Computed values

[DFT-HSE06] regular Si-Si bond adjacent to the SiO₂-on-relaxed-Si₀.₂₅Ge₀.₇₅(001) interface, 1.3 Å into the Si0.25Ge0.75 from interface 2, at a site bonded to 1 Ge + 2 O + 1 Si (remark: one site in one model; shallow levels aren't counted): charge state stable throughout the band gap of Si₀.₂₅Ge₀.₇₅ = 0.00 e